First-principles data

compound, space group, case, theory, mean density of states in a window of roughly ±0.4 eV centred on EF [states/eV per atom]
Ti2Sn, P63/mmc, "Bi substituting for Ti (11-fold site), 1 in 24", DFT-HSE06, 0.514